Calculations on cleavage through a sheet of P on Si sites in the (111) plane of Si [Fd-3m] (1.95 P per nm² or 1 per 4 primitive cells of the plane, neutral cell, cut between atomic planes 2.36 Å apart) with r2SCAN+rVV10 on r2SCAN geometries (remark: not checked against measurements; may depend on the slab's thickness; less certain, as the guest may lift the face's reconstruction) yield a change in relaxed ideal work of fracture per P atom (energy at the new surface minus that in the bulk, negative if embrittling) of -1.40 eV, a relative shift of the relaxed separation work from the pure-crystal value of -13.3 % and a relaxed cleavage energy (sum over both faces) of 2.86 J/m2.